Crystal, Space group, Case, Theory, Remark, Surface energy [J/m²]
CuAsTeSe, P21/m, (10-1) facet, DFT-r2SCAN, perhaps lowered by a distortion, 0.2
YTiNbO6, P21/c, (001) surface, DFT-r2SCAN, -, 1.1
TlCu3In6SiTe13, P1, (101) facet, DFT-r2SCAN, -, 0.3
NaInGeSe4, I-4, (103) surface, r2SCAN+rVV10, -, 0.5
Sc3B3N, P-3m1, (0001) facet, DFT-r2SCAN, -, 1.6
TlAlGeSiO6, I41/a, (101) facet, DFT-r2SCAN, -, 0.9
Cs4HgCdSn2, Pmma, (031) facet, r2SCAN+rVV10, -, 0.4
ScSbS3, Pnma, (001) facet, r2SCAN+D4, -, 0.2
Cs6InGaSb4, P21/m, (101) facet, DFT-r2SCAN, -, 0.1
Zr6Ta2O17, Ima2, (101) facet, DFT-r2SCAN, -, 1.6
La2MgO4, Pbam, (101) surface, DFT-r2SCAN, -, 0.8
ordered In0.875Al0.125P, F-43m, (331) facet, r2SCAN+rVV10, may be polar, 1.1
Na2CuVO4, Pmn21, (110) facet, DFT-r2SCAN, -, 0.3
Li2Ti3N4, R-3m, (0001) facet, DFT-r2SCAN, -, 0.3
NaGa3N3H, P3m1, (0001) surface, DFT-r2SCAN, may be polar, 1.1
ScGa3S6, P31, (10-11) facet, DFT-r2SCAN, -, 0.5
GaSi4As, P212121, (001) surface, DFT-r2SCAN, -, 1.1
SbSiTe3, R-3, (0001) surface, r2SCAN+rVV10, -, 0.1
La4BiPdSe3, R3m, (11-23) facet, r2SCAN+rVV10, -, 0.8
Mg2Mn2Al4Mo3O16, P63mc, (10-12) surface, DFT-r2SCAN, may be polar, 1.5
half-Heusler HfCoBi, -, "(100) facet, NM calculation", r2SCAN+rVV10, may be polar, 2.2
CsRbZrTe3, P21/c, (20-1) facet, DFT-r2SCAN, -, 0.2
ZnBe2O3, Cmc21, (010) facet, DFT-r2SCAN, -, 1.3
ordered Sn0.25Ge0.25Si0.5, Pna21, (011) facet, DFT-r2SCAN, -, 1.2